Computed values

[HSE06 (partly with r2SCAN force constants) + T-matrix and Boltzmann transport] GaInO4Zn (space group R3m), point defect Er_Zn, modeled as ordered, q = +1 defects at 1E20/cm³, no phonon scattering by electrons or holes (remark: the same calculation in r2SCAN missed its lab check on dopants that give free carriers; the real, disordered material conducts heat much less well): mean rate of pure mass-difference scattering of phonons by defects at 1.5 THz = 2.2 ns⁻¹
[PBEsol (partly with r2SCAN force constants) + T-matrix and Boltzmann transport] 4H-CSi, point defect Re_C, 4H, C k site, charge state +1, 2 unpaired electrons, off-site Re, free-carrier scattering neglected, defect concentration 1×10²⁰ cm⁻³ (remark: the same calculation in r2SCAN missed its lab check on dopants that give free carriers; leaves out scattering by the defect's spin or reorientation; from a small supercell, whose images affect the defect strongly): mean rate of pure mass-difference scattering of phonons by defects at 2 THz = 5.4 ns⁻¹, mean rate of pure mass-difference scattering of phonons by defects at 3 THz = 79 ns⁻¹, mean rate of pure mass-difference scattering of phonons by defects at 4 THz = 790 ns⁻¹, mean rate of pure mass-difference scattering of phonons by defects at 6 THz = 120 ns⁻¹, mean rate of pure mass-difference scattering of phonons by defects at 8 THz = 60 ns⁻¹, mean rate of pure mass-difference scattering of phonons by defects at 12 THz = 87 ns⁻¹
[r2SCAN + T-matrix and Boltzmann transport] wurtzite ZnO (space group P63mc), Mo on Zn's site, charge +3, 1 unpaired electron, no free-carrier scattering, 1e20 defects/cm³ (remark: this method missed its lab check on dopants that give free carriers; leaves out scattering by the defect's spin or reorientation; the longest shear waves are probably too slow): mean rate of pure mass-difference scattering of phonons by defects at 0.5 THz = 0.0028 ns⁻¹, mean rate of pure mass-difference scattering of phonons by defects at 1 THz = 0.045 ns⁻¹